Computed values

When the anticotunnite Mg2Si(010) surface (8.3 Å film) is calculated with r2SCAN, the ⟨dNN⟩ is 2.643 Å, the height difference between the highest and lowest nuclei in the film is 6.446 Å and the minimum interatomic distance is 2.591 Å.
We ran HSE06 on the neutral Nb vacancy (V_Nb) (site 1 of 2) in monoclinic Nb2TaK3O9 (space group Pm) (30-atom cell, from the pure elements) (remark: doubtful: it includes the strain energy of another functional's geometry) and found that its formation energy E_f is 19.29 eV.
When substitutional Ir on the Si site (Ir_Si) (site 2 of 2) in monoclinic SiSe2 (space group P2_1/c) (1 in 8) is calculated with BEEF-vdW (remark: doubtful), the substitution energy is 2.34 eV.
We ran HSE06 on a (11-20)-oriented slab of ZnAg2La (about 11 Å thick (on the ordered crystal's own axes), with Li for the outermost Ag) and found that its computed band gap is 0.00 eV.
When Os5Ru4As6 (space group R3) is calculated with N12 (remark: doubtful: it includes the strain energy of another functional's geometry), the E_f is 0.09 eV atom⁻¹.
When trigonal Lu3YLa2O9 (space group P3m1) is calculated with PBEsol, the elastic constant C13 is 99.79 GPa, the elastic constant C33 is 163.8 GPa, the elastic constant C44 is 77.28 GPa and the Poisson's ratio (Voigt–Reuss–Hill average) is 0.384.
When substitutional Bi on the Hf site (Bi_Hf) (3-fold site) in trigonal Hf3Sc2N4 (space group P-3m1) (1 in 12) is calculated with PET-MAD-S 1.6 (machine-learned potential), the substitution energy is 3.11 eV.
We ran BEEF-vdW on tetragonal CuAuNi2 (space group P4mm) and found that its net magnetization is 0.21 μB/atom.